Calculated properties

Compound  Space group  System  Theory  Remark  Directional harmonic mean hole mass ⟨1/mh*⟩⁻¹ [m_0]
C7H5Br2NO2  P-1  at 2 GPa  rVV10  doubtful  2.543
HgSrF4  Cmcm  -  DFT-PBEsol  doubtful  1.599